First-principles data

## amorphous InGaZnO4, Ga atom (with a share of the trapped electrons; neighbours O at 1.87, 1.93, 1.97 and 2.28 Å; nearest metal Ga at 2.51 Å; 1.59 Å from the defect) at an O vacancy (charge 0; the missing O was bonded to 1 In and 2 Ga; nearest metals Ga at 1.6 Å, Ga at 1.8 Å, In at 2.3 Å, Zn at 2.9 Å and Zn at 3.0 Å)
HSE06 on r²SCAN geometries results
remark: such values missed their lab check; a learned potential made the glass
quadrupole coupling C_Q of ⁷¹Ga: -25.0 MHz
field-gradient asymmetry η: 0.58